Simulation summary

Mg2InPN4 in Pc was studied in BSE on r2SCAN, where its linear dichroism in N K-edge XAS equals 1.79 Mb and its BSE depth of the lowest-energy N K-edge XAS peak below the CBM equals 0.4 eV. NOCl in P21/c, #14 was studied in BSE on r2SCAN, where its linear dichroism in N K-edge XAS equals 13.86 Mb and its BSE depth of the lowest-energy N K-edge XAS peak below the CBM equals 4.6 eV. Within BSE on r2SCAN, Ti3O3N2 in Cmcm, #63 is found to have a linear dichroism in N K-edge XAS of 1.59 Mb and a BSE depth of the lowest-energy N K-edge XAS peak below the CBM of -0.1 eV. AsN9 in P21/c, #14 was studied in BSE on r2SCAN, where its linear dichroism in N K-edge XAS equals 17.09 Mb and its BSE depth of the lowest-energy N K-edge XAS peak below the CBM equals 4.5 eV. Within BSE on r2SCAN, HgNO3 in P21, #4 is found to have a linear dichroism in N K-edge XAS of 11.44 Mb and a BSE depth of the lowest-energy N K-edge XAS peak below the CBM of 5.2 eV. HoO(NO3) in Aem2, #39 was studied in BSE on r2SCAN, where its linear dichroism in N K-edge XAS equals 15.62 Mb and its BSE depth of the lowest-energy N K-edge XAS peak below the CBM equals 6.1 eV. SrP6N12H4 in Fmm2 was studied in BSE on r2SCAN, where its linear dichroism in N K-edge XAS equals 2.56 Mb and its BSE depth of the lowest-energy N K-edge XAS peak below the CBM equals 0.1 eV. Li5NCl2 in R-3m, #166 was studied in BSE on r2SCAN, where its linear dichroism in N K-edge XAS equals 3.92 Mb and its BSE depth of the lowest-energy N K-edge XAS peak below the CBM equals 0.4 eV. MgGa2SiN4 in Pmn21 was studied in BSE on r2SCAN, where its linear dichroism in N K-edge XAS equals 2.06 Mb and its BSE depth of the lowest-energy N K-edge XAS peak below the CBM equals -1.2 eV. Within BSE on r2SCAN, Ga3O3N in R-3m, #166 is found to have a linear dichroism in N K-edge XAS of 1.52 Mb and a BSE depth of the lowest-energy N K-edge XAS peak below the CBM of -2.5 eV. Within BSE on r2SCAN, Na5WO4N in Cmc21 is found to have a linear dichroism in N K-edge XAS of 6.82 Mb and a BSE depth of the lowest-energy N K-edge XAS peak below the CBM of 2.0 eV. ZnGa2GeN4 in Pmn21, #31 was studied in BSE on r2SCAN, where its linear dichroism in N K-edge XAS equals 0.93 Mb and its BSE depth of the lowest-energy N K-edge XAS peak below the CBM equals -2.0 eV. baddeleyite-type TaON was studied in BSE on r2SCAN, where its linear dichroism in N K-edge XAS equals 1.30 Mb and its BSE depth of the lowest-energy N K-edge XAS peak below the CBM equals -1.0 eV. Er2O2(CN2) in P-3m1 was studied in BSE on r2SCAN, where its linear dichroism in N K-edge XAS equals 7.12 Mb and its BSE depth of the lowest-energy N K-edge XAS peak below the CBM equals 2.0 eV. InAlN2 in Pna21, #33 was studied in BSE on r2SCAN, where its linear dichroism in N K-edge XAS equals 1.49 Mb and its BSE depth of the lowest-energy N K-edge XAS peak below the CBM equals -1.4 eV.